Calculated properties

Task: estimate the r²SCAN result for BeZnSe2 (Pmn21, no. 31).
Answer: mean on site force constant (Zn) 111 N/m, mean on site force constant (Be) 110 N/m and mean on site force constant (Se) 155 N/m

Task: estimate the r²SCAN result for Al2GaScO6 (C2/c, no. 15) (300 K).
Answer: median free path (heat carriers) 67 nm, median speed (heat carriers) 4.4 km/s and median lifetime (heat carriers) 13 ps